formula & symmetry & case & theory & remark & result \\
\hline
ZrMnPt & P4/nmm, No. 129 & - & r²SCAN & not the ground state & theoretical electronic band gap 0.00 eV \\
MgNi$_{3}$B & Pm-3m, No. 221 & - & LDA & - & ΔE$_{f}$ -0.29 eV/atom \\
Ag$_{3}$PS$_{4}$ & Pmn2$_{1}$, No. 31 & +0.5% biaxial strain in the (001) plane & HSE & without LO-TO splitting & highest optical phonon frequency at Γ 548 cm⁻¹ \\
NiAl5 & C2/m & - & HSE12s & - & theoretical electronic band gap 0.00 eV \\
Mg$_{2}$AgGaTe$_{4}$ & I-42m, No. 121 & +4.5% uniaxial strain along [001] & GGA-PBEsol & - & wavenumber of the lowest-lying optical phonon at the Brillouin zone centre (negative if imaginary) 39.07 cm⁻¹ \\
CaMgZnAl & F-43m & at 1.5 GPa & LDA & without LO-TO splitting & highest optical phonon frequency at Γ 276 cm⁻¹ \\
HfTiPd4Al2 & P-6m2 & - & HSE & - & DOS within ~0.2 eV of E$_{F}$ 0.457 states/eV per atom \\
BaAlF$_{6}$ & Fm-3m, No. 225 & - & SevenNet-l3i5 (machine-learned potential) & - & atomic volume 21.2 Å³/atom \\
HfTiSnO$_{6}$ & P312, No. 149 & - & GGA-PBEsol & - & average electronic part of the relative permittivity 5.630; static refractive index n(0) averaged over directions 2.373; birefringence (n$_{e}$ − n$_{o}$) -0.223 \\
Ta & Im-3m, No. 229 & +2% uniaxial strain along [001], other dimensions held & LAK & - & ab-plane ρ × λ 4.895 10⁻¹⁶ Ω m²; c-axis resistivity–mean free path product 5.179 10⁻¹⁶ Ω m²; strain energy E$_{s}$ 5.659 meV per atom; longitudinal stress in uniaxial tension (+) or compression (−) 4.878 GPa \\
SrMg$_{2}$La & P4/mmm, No. 123 & - & MACE-MPA-0 (machine-learned potential) & - & bulk elastic modulus 27 GPa \\
In$_{2}$BiSe & R-3m, No. 166 & - & PET-OMat-S (machine-learned potential) & without LO-TO splitting & highest optical phonon frequency at Γ 120 cm⁻¹ \\
CsCuC$_{2}$ & P4/mmm, No. 123 & - & HSE & - & bulk elastic modulus 26 GPa \\
ordered Sc$_{0.75}$In$_{0.25}$N & Cmmm, No. 65 & +4.5% biaxial strain in the (001) plane, other dimensions held & r²SCAN & - & strain energy E$_{s}$ 66.50 meV per atom; average of the two in-plane principal stresses (tension taken as positive) 18.63 GPa \\
CsAuCdTe$_{2}$ & Cmme, No. 67 & - & r²SCAN & without LO-TO splitting & highest optical phonon frequency at Γ 191 cm⁻¹ \\
Sc$_{2}$GeSe & R-3m, No. 166 & - & r²SCAN & - & wavenumber of the lowest-lying optical phonon at the Brillouin zone centre (negative if imaginary) 146.7 cm⁻¹ \\